Computed values

Within PBE+D3(BJ), MgPb in P4/mmm (biaxially strained by +2.4% in the (001) plane) is found to have a volume of 24.9 Å³/atom.
WRu$_{2}$N$_{3}$ in P$\bar{6}$m2 was studied in PET-OMat-S (machine-learned potential), where its volume equals 10.6 Å³/atom.
Within MACE-MPA-0 (machine-learned potential), SmNiFeSn2 in I-4m2 (at 2 GPa) is found to have a volume of 20.1 Å³/atom.
ZrNbSi$_{2}$ in Pmc2$_{1}$ was studied in PET-OMAD-S (machine-learned potential), where its volume equals 16.1 Å³/atom.
ScY6Li in P-6m2 was studied in DFT-r2SCAN, where its volume equals 30.7 Å³/atom.
L12 AgAu3 in Pm-3m (+0.5% biaxial strain in the (001) plane) was studied in DFT-r2SCAN, where its volume equals 17.5 Å³/atom.
Cs$_{3}$CuF$_{5}$ in P4/mbm (+1.5% strain applied along the [110] axis) was studied in PET-OMat-S (machine-learned potential), where its volume equals 23.8 Å³/atom.
ordered Hf$_{0.5}$Zr$_{0.5}$O$_{2}$ in P$\bar{4}$m2 (at a pressure of 20 GPa) was studied in DFT-PBE, where its volume equals 10.4 Å³/atom.